SiN:H (amorphous, H content 20 at.%, model Si₄₄N₆₂H₂₆), reaction Si-N + HF → Si-F + H-N of one molecule with one Si-N bond, at one 1.78 Å bond picked for a low transition state, with the attacked Si bonded to 4 N, and the leaving N to 1 H and 2 Si at angles of 112° and 133° to the bond by r2SCAN+rVV10 (remark: the glass is a bond-switching model) → ZPE correction to the energy of the reactant complex (relative to the isolated molecule and pristine glass) 0.07 eV